Computed values

the aqueous reaction HOOCCOOH + In(OH)2(OIn(OH)2(H2O))(H2O) → In(OH)2(OC(O)(C(O)(OH)))(H2O) + In(OH)3(H2O), undissociated molecules at 1 mol/L in pure water, no explicit solvent
functional: LC-ωPBE-D3(BJ)/SMD//B3LYP-D4
remark: checked against only a few measurements
ΔG of reaction (25 °C): -9.5 kJ mol⁻¹

zero-bias junction of w-Ga0.67Sc0.33N(0001) with Ti-terminated TiN(111) on both sides, 8 cation planes thick, ordered alloy with zigzag chains of the rarer cation, rock-salt TiN strained to fit the film, single domain, planes counted from the interface that the polarization points away from
functional: r2SCAN+rVV10
remark: not checked against measurements; an interface reacted
N(EF) in cation plane 1: 0.086 per eV per cation
N(EF) in cation plane 2: 0.014 per eV per cation
N(EF) in cation plane 3: 0.0015 per eV per cation
N(EF) in cation plane 4: 0.00050 per eV per cation
N(EF) in cation plane 5: 0.0017 per eV per cation
N(EF) in cation plane 6: 0.018 per eV per cation

initially bare RuAl(110), after adsorbing 12.0 F per nm², 1.00 nm² cell
functional: r2SCAN+rVV10
remark: a rebuilt layer, which a real surface needn't reach; r2SCAN+rVV10's magnetism here may be an artefact
mean q_Bader(Al) before modification, lifted surface Al bonded to 3 added F atoms: 1.72 e
average Bader atomic charge after the modification, for lifted surface Al bonded to 3 of the added F: 2.33 e
d_avg of uncleaved aluminum–ruthenium back bonds before the surface is modified (surface Al subsequently raised and coordinated by 3 added F): 2.578 Å
average length of the intact Al–Ru back bonds after surface modification (lifted surface Al bonded to 3 added F): 2.633 Å

unsupported (100) nanosheet comprising 6 cationic layers of orthorhombic Pca21-HfO2, P ∥ c, 2 NH3(ads) per face, 25 Å² cell
functional: PBEsol on r2SCAN+rVV10 geometries
remark: not checked against measurements; it may have no barrier to the lower form; sensitive to the arrangement of H; only metastable
absolute value of the vacuum-level discontinuity across the film: 0.00 eV

surface-hydroxylated α-Al2O3(0001) with bridge-bonded OH at an areal density of 15.3 nm⁻², band of the Hf-O stretch of O bonded to two Al and Hf (mixed with the skeletal bend at Al bonded to six O; Al-O stretch of O bonded to two Al and Hf; one mode per cell) at the reacting site after the step O-HfCl3* + H2O → O-HfCl2(OH)* + HCl (earlier: HfCl4 binds at O-H and loses Cl as HCl), lateral cell size 1.4 nm²
functional: rev-vdW-DF2
remark: not checked against measurements; the product may have lower forms
integrated IR absorption intensity per cell, polarised along the surface normal: 100 km/mol

a-InGaO (In:Ga = 3:1), O atom (bonded to 1 In and 2 Ga; 3.01 Å from the defect) at an O vacancy holding one H (charge +1; as H on metal; the missing O was bonded to 1 In and 2 Ga; nearest metals Ga at 2.1 Å, In at 2.3 Å, Ga at 2.7 Å, Ga at 3.3 Å and In at 3.5 Å)
functional: HSE06 on r2SCAN geometries
remark: such values missed their lab check; a learned potential made the glass
¹⁷O quadrupole coupling constant (C_Q): 3.67 MHz

amorphous In-Ga-Zn oxide (In:Ga:Zn = 1:1:2), O atom (neighbours Ga at 1.88 Å (which has 4 O), Zn at 1.88 Å (3 O), Zn at 2.02 Å (4 O); 3.17 Å from the defect) at an O vacancy (charge +1; the missing O was bonded to 3 In and 1 Zn; nearest metals In at 2.0 Å, Zn at 2.0 Å, In at 2.4 Å, In at 2.8 Å and Zn at 3.7 Å)
functional: HSE06 on r2SCAN geometries
remark: not checked against measurements; a learned potential made the glass; this form is never the stable one in HSE06
isotropic component of the ¹⁷O hyperfine tensor: -51.5 MHz
¹⁷O HFC tensor principal value of least magnitude: -41.6 MHz
¹⁷O hyperfine coupling Ayy (intermediate-magnitude principal value): -41.8 MHz
principal value of A(¹⁷O) with the largest magnitude: -71.2 MHz

substitutional niobium at the Zr site in the 180° polarization domain wall lying on (010) in Pca2_1 ZrO2, DW type: locally Pbca with tetragonal pattern inverted and no polar-layer offset, charge: +1, defect position in nonpolar parent cell: (0, 0, 0), DW area per defect: 54 Å², DW motion: O through the cation plane
functional: r2SCAN on r2SCAN+rVV10 geometries
remark: not checked against measurements
Eb of the pristine domain wall (same wall area): 0.688 eV

barium platinum antimonide BaPtSb in P-6m2, DFT-r2SCAN optimised crystal structure
functional: r2SCAN + SOC + Boltzmann transport with a constant mean free path
remark: the same calculation in r2SCAN missed its lab check; without dispersion, so weakly bound layers or chains may lie too far apart; so anisotropic that a polycrystal's value can lie far from the mean
apparent carrier concentration from the magnitude of the mean Hall coefficient at 295 K: 0.947 ×10²² cm⁻³
carrier Hall mobility normalised to a mean free path of 1 nm at 295 K: 3.68 cm²/(V s)

elementary step *Ir(CH3C(O)CC(CH3)O)(acac) → *Ir(acac) + *CH3C(O)CC(CH3)O over Ir(211), acac: acetylacetonate
functional: optB88-vdW//rev-vdW-DF2
remark: the same calculation in rev-vdW-DF2 missed its lab check
energy barrier for the surface reaction from the adsorbed initial state: 0.86 eV

α-cristobalite SiO2(101) surface with 4.9 single silanol groups per nm², F atom (in F4HW; bonded to W; accepting an H bond from O; one of 4 alike) of the adsorbed product of the step O-WF5* + Si2H6 → O-WHF4* + SiH2(SiH3)F (earlier: WF6 binds at O-H and loses F as HF), θ = 0.61 nm⁻²
functional: r2SCAN ΔSCF on r2SCAN+rVV10 geometries
remark: not checked against measurements; the product may have lower forms; less sure, as electrons probably drifted into a level that the hole pulls down
F 1s binding energy shift relative to F bonded to W in gas-phase WF6: -2.41 eV
electronic relaxation part of the fluorine 1s XPS shift, referenced to F attached to W in WF6 vapour: -0.90 eV

Li/Hf co-substituted wurtzite GaN with cation-site fractions of 12.5% Li and 25% Hf, fully relaxed, single Ga30Hf12Li6N48 SQS
functional: r2SCAN+rVV10
effective number of nearest neighbors of N: 3.9
average bond length of N: 1.989 Å

amorphous oxide with a metal composition of In:Ga:Zn = 1:2:1, O atom (bonded to 3 Ga; 3.87 Å from the defect) at an O vacancy holding one H (charge -1; as H on metal; the missing O was bonded to 3 Ga; nearest metals In at 1.6 Å, Zn at 1.7 Å, In at 2.6 Å, Ga at 2.7 Å and Zn at 3.9 Å)
functional: HSE06 on r2SCAN geometries
remark: such values missed their lab check; a learned potential made the glass; metals trap two of the electrons, and in HSE06 such forms are almost never as stable as charge +1
¹⁷O quadrupole coupling constant (C_Q): 6.31 MHz

elemental silicon, Fe interstitial defect, net magnetization 3 μB (q = +1), 2 μB (q = 0)
functional: HSE
remark: this level is far from its measurements; such energies were too low in their lab check
photon energy of vertical emission on electron capture at charge +1, if radiative: 0.30 eV
E_abs for electron photoemission to the conduction band from q = 0 (vertical): 0.50 eV
vertical luminescence energy for valence-band hole capture, initial defect charge 0: 0.64 eV
E_abs for hole photoemission to the valence band from q = +1 (vertical): 0.85 eV

removal of one hydrogen atom from an isolated Mo(O)H2 molecule to leave Mo(O)H
functional: ωB97M-V//ωB97X-D3(BJ)
remark: not checked against measurements
ΔE_diss(0 K): 2.98 eV

the aqueous cleavage of the Si-N bond of Si(OH)3-NH2 (a cluster model of silicon nitride) by OH⁻, 4 further explicit waters, etchant at 1 mol/L, an alternative to the lowest path found, associative path
functional: ωB97M-V/SMD//B3LYP-D4
remark: this method missed its lab check; ωB97M-V's Si-N barriers are far below those from measured etch rates
largest free energy barrier at 25 °C measured from the reactants or any preceding minimum: 56.2 kJ mol⁻¹

bare molybdenum(110), Mo(CO)6 adsorbed on a full inhibitor layer of butyl(dimethylamino)dimethylsilane (bound by SiMe2(nBu)(NMe2) → SiC8H20N* + ½ H2; 2.0 per nm²), A = 1.54 nm², P = 10 Pa
functional: transition-state theory on optB88-vdW//r2SCAN+rVV10
remark: not checked against measurements; with estimated vibrations
log10 of the fractional coverage of physisorbed or chemisorbed intact molecules in equilibrium with the gas at 250 °C, not counting reactions: -6.8

the reaction Cu(hfac)* + O* → Cu(CF3C(O)CC(CF3)O)* + OH* on Cu(111), hfac: hexafluoroacetylacetonate
functional: harmonic transition-state theory on rev-vdW-DF2
remark: this method missed its lab check on barriers
log10 of the forward rate coefficient in s⁻¹ per surface site at 200 °C, for unit coverages of the reactants: -3.6
log10 of the forward rate coefficient in s⁻¹ per surface site at 300 °C, for unit coverages of the reactants: -0.7
log10 of the forward rate coefficient in s⁻¹ per surface site at 400 °C, for unit coverages of the reactants: 1.3
lg(k_rev/s⁻¹) at 300 °C, site-normalised, unit coverages: 1.1

Ru-site Si in amorphous Ru70Ta30, arithmetic mean over sites
functional: RPBE on r2SCAN geometries
remark: the same calculation in r2SCAN missed its lab check; a learned potential made the glass; sites were chosen for an easy hop of the host's atom
relative activation energy for vacancy hopping vs Ru (barrier difference less binding): -0.20 eV

first-order saddle point on the gas-phase ligand-exchange pathway from TaI5 + SiH2Cl2 to TaClI4 + SiH2ClI, singlet pathway
functional: ωB97X-D3(BJ)
d(Ta–I) of the breaking bond: 2.80 Å
Mayer bond order of the breaking Ta–I bond: 0.76
d(Si–Cl) of the breaking bond: 2.28 Å
Mayer bond order of the breaking Si–Cl bond: 0.71
d(Ta–Cl) of the forming bond: 2.59 Å
MBO(Ta···Cl) for the bond being formed: 0.54

rock salt AlN with Zn on 25% of the cation sites and W on 8.33% of the cation sites, stress-free, one quasi-random Al32Zn12W4N48 cell
functional: HSE06 on r2SCAN+rVV10 geometries
remark: the same calculation in r2SCAN+rVV10 missed its lab check
E − Ewz: 301.2 meV per formula unit

Al on N's site in a stack of amorphous Al2O3 between TiN(001) electrodes, 1.8 Å from the electrode's outer plane at interface 1, at a site bonded to 1 Al + 5 Ti, 8.6×10¹³ per cm²
functional: r²SCAN
remark: one site in one model; the defect moves or rebonds away from this site
nearest-neighbour distance of the Al atom (Al–O): 1.83 Å
Bader charge of the Al atom: 1.24 e

gaseous InMe2(nBu), name: butyldimethylindium
functional: ωB97M-V without VV10//ωB97X-D3(BJ)
remark: not checked against measurements
α_iso (static, electronic): 17.1 Å^3

amorphous In-Ga oxide (In:Ga = 1:5), O atom (bonded to 1 In and 2 Ga; 2.95 Å from the defect) (the higher in coupling of 2 such) at an O vacancy holding two H (charge 0; as two H on metals; the missing O was bonded to 3 Ga; nearest metals Ga at 2.0 Å, Ga at 2.0 Å, Ga at 2.5 Å, Ga at 3.2 Å and Ga at 3.6 Å)
functional: HSE06 on r2SCAN geometries
remark: such values missed their lab check; a learned potential made the glass
¹⁷O quadrupole coupling constant (C_Q): 4.94 MHz

the gas-phase reaction Al(CH3CH(CH2)CH3)F2 → Al(CH3CH(CH2)CH3)F + F
functional: a collision-limit estimate on CCSD(T)//PBE0-D3(BJ) with Lindemann falloff
remark: not checked against measurements
log10(k_max / s⁻¹) at 300 °C in 100 Pa N2, with k_max an upper bound on the rate constant: -43.0

the gas-phase dissociative electron attachment e⁻ + PCl3 → PCl2 + Cl⁻
functional: ωB97M-V//ωB97X-D3(BJ)
remark: not checked against measurements
minimum energy thermochemically required for the reaction at 0 K: -0.27 eV

an adlayer of atomic I on Al/Sc-terminated Al3Sc(111), 1.16 nm² cell
functional: rev-vdW-DF2
surface work function at 6.0 adsorbates/nm²: 4.71 eV
layer-averaged Bader charge of the adsorbates at a surface density of 6.0 nm⁻²: -0.62 e
surface work function at 6.9 adsorbates/nm²: 4.51 eV
layer-averaged Bader charge of the adsorbates at a surface density of 6.9 nm⁻²: -0.63 e
surface work function at 7.7 adsorbates/nm²: 4.68 eV
layer-averaged Bader charge of the adsorbates at a surface density of 7.7 nm⁻²: -0.61 e

hexagonal La2O3 in P-3m1, vacancy of O, charge -1, spin 1/2, on the O site with 6 La at a mean 2.73 Å, about C3v symmetry, nucleus: La with 6 O at 2.37 to 2.85 Å, 3.72 Å from the atom with the most spin, mean of 3 alike
functional: PBEsol on HSE06 geometries
remark: this charge is never the stable one; the defect's images may have set the spin's place
Voronoi atomic spin population ρ: 0.076 electrons

Cu2O(100) with 5.6 bridging OH per nm² (a model of copper's native oxide), HfCl4 adsorbed on a full inhibitor layer of aniline (bound by aniline + OH* → C6H6N* + H2O; 4.2 per nm²), less one molecule per cell,, 1.43 nm² cell
functional: r2SCAN+rVV10
remark: not checked against measurements
molecular adsorption energy (negative if bound): -1.39 eV

intermetallic La7Rh3 in P63mc, DFT-r2SCAN optimised crystal structure
functional: r²SCAN
product of bulk resistivity and electron mean free path for current along a, with constant mean free path: 33.5 ×10⁻¹⁶ Ω m²
product of bulk resistivity and electron mean free path for current along c, with constant mean free path: 22.2 ×10⁻¹⁶ Ω m²
product of bulk resistivity and electron mean free path ρ0λ (constant λ, conductivity averaged over directions): 28.6 ×10⁻¹⁶ Ω m²

adsorbed NiCl2 + adsorbed Si → adsorbed NiCl + adsorbed SiCl on Si-terminated NiSi2(111)
functional: RPBE//rev-vdW-DF2
remark: the path may rise further; the barrier may be too low, as DFT didn't follow the whole path; a lower minimum lies just before the saddle; only an estimate, as no saddle converged
activation barrier with respect to the separately adsorbed reactants: 0.18 eV

gaseous TeH(CF3), name: hydrido(trifluoromethyl)tellurium
functional: binary-encounter-Bethe (BEB) theory on Hartree-Fock orbitals with an ωB97M-V threshold
remark: not checked against measurements
Maxwellian EII rate coefficient at kT_e = 2 eV: 3e-16 m³/s
Maxwellian EII rate coefficient at kT_e = 3 eV: 2.1e-15 m³/s
Maxwellian EII rate coefficient at kT_e = 5 eV: 1.2e-14 m³/s
Maxwellian EII rate coefficient at kT_e = 10 eV: 5.8e-14 m³/s